DFT results

formula, symmetry, system, method, remark, highest optical phonon frequency at Γ [cm⁻¹]
ordered Ga0.25Sc0.25In0.5N, "Cm, monoclinic", -, DFT-HSE06, without LO-TO splitting, 635
MgCdSe2, I-42d, -, PET-OMAD-S (machine-learned potential), without LO-TO splitting, 282
Ag3VTe4, "P-43m, cubic", "+2% biaxial strain in the (110) plane, other dimensions held", DFT-r2SCAN, without LO-TO splitting, 261
ZrSi2O6, P-31m, -, PET-OMAD-S (machine-learned potential), without LO-TO splitting, 808
MgCrBr6, R-3, -, DFT-PBEsol, without LO-TO splitting, 255
Mo2Pt2Se7Te, P3m1, -, GFN1-xTB (tight binding), without LO-TO splitting, 231
Nb4Mo3Ru, "Pmmm, orthorhombic", -, DFT-r2SCAN, without LO-TO splitting, 255
ordered Cs0.5Li0.5I, "P4/nmm, tetragonal", +1.5% uniaxial strain along [001], DFT-PBEsol, without LO-TO splitting, 320
Al4NP2Sb, "P-4m2, tetragonal", +0.8% biaxial strain in the (110) plane, DFT-PBEsol, without LO-TO splitting, 472
Mg2EuAs2, "P-3m1, trigonal", -1% biaxial strain in the (0001) plane, DFT-r2SCAN, without LO-TO splitting, 283
RbZnAs, P63/mmc, -, GAM, without LO-TO splitting, 191
Hg3PtSn8, "Pm-3m, cubic", on the lattice of Zn3PtSn8, DFT-HSE06, without LO-TO splitting, 158
ZrPdSn, P63/mmc, -, PET-OMAD-S (machine-learned potential), without LO-TO splitting, 224
CaMg3H4N4, P2, -, DFT-HSE06, without LO-TO splitting, 3320
LuBrI2, "P21/m, monoclinic", "+1.5% biaxial strain in the (010) plane, other dimensions held", HSE06+D3(BJ), without LO-TO splitting, 166
magnesium germanium diphosphide, "I-42d, tetragonal", +2% biaxial strain in the (100) plane, SevenNet-0 (machine-learned potential), without LO-TO splitting, 326